According to PBEsol, CoV10 (No. 12) has a computed electronic band gap of 0.00 eV. At the PBEsol level, the (11-20) Rh3Mn2Sb surface (No. 164) (8.7 Å film) shows a surface energy per unit area of 1.59 J m-2. At the PBEsol+D3(BJ) level, Ga4NPAs2 (No. 121) shows a computed maximum bandgap in the neighbourhood of the Fermi energy of 0.208 eV and a computed ε(lowest unoccupied) − ε(highest occupied) of 0.208 eV. At the r2SCAN+rVV10 level, a neutral Te_Mo center (site 2 of 3) in Mo3TaSe7Te (No. 156) (36-atom cell) shows a N(E) within ~0.4 eV of EF of 0.299 states/eV per atom. At the PBEsol level, the (11-20) LiNbO3-type ULiO3 surface (5.4 Å film) shows an ionization potential of 3.38 eV. At the LDA level, Ba substituting for La in rhombohedral LaGaO3 (R-3c) (1 in 8) (remark: doubtful: it includes the strain energy of another functional's geometry) shows a substitution energy of 3.85 eV. At the r2SCAN level, a (010)-oriented slab of BiPd4Pt (about 8 Å thick (on the ordered crystal's own axes)) shows a N(E) within ~0.2 eV of EF of 0.853 states/eV per atom. At the PBEsol level, ordered BeGeP0.5Sb0.5As (No. 1) shows an average volume per atom of 20.2 Å^3/atom. At the LDA level, the (100) Ti2Sr2As2OF2 surface (No. 139) (4.0 Å film) shows a N(E) within ~0.2 eV of EF of 0.513 states/eV per atom. At the r2SCAN+rVV10 level, the (11-20) surface of hexagonal CsVCl3 (P63/mmc) (10.8 Å film) (remark: not the ground state) shows an electron affinity χ of 2.48 eV. According to PBEsol+D3(BJ), the (110) CuNaC2 surface (No. 123) (13.1 Å film) (remark: doubtful: it includes the strain energy of another functional's geometry) has a surface energy per unit area of 0.36 J m-2. According to r2SCAN, the (101) In4PdY5 surface (No. 123) (10.3 Å film) has a surface energy per unit area of 1.19 J m-2. According to HSE06, a neutral V_Ag center (site 2 of 3) in AlAg5 (No. 65) (36-atom cell) has a N(E) within ~0.4 eV of EF of 0.258 states/eV per atom. According to HISS, the (100) PdRbCsSe2 surface (No. 44) (11.5 Å film) has a computed Eg (direct) of 1.086 eV. At the HSE06 level, a neutral Y-on-Sc antisite (site 2 of 2) in YScN2 (C2/m) (32-atom cell, from the pure elements) (remark: doubtful: it includes the strain energy of another functional's geometry) shows a defect formation energy of 0.51 eV. According to vdW-DF-C09, a neutral Zr_Sb center in Zr6GeSb2 (No. 157) (27-atom cell, from the pure elements) (remark: doubtful: it includes the strain energy of another functional's geometry) has a defect formation energy of 3.60 eV.